Computed values

1. Mo (bcc) sigma-5 (310)[001] symmetric tilt boundary containing Zr, 0.78 nm² per solute atom: PBEsol (remark: the same calculation in r2SCAN missed its lab check) E_seg,min (from a bulk Mo substitutional site, negative if bound) -0.45 eV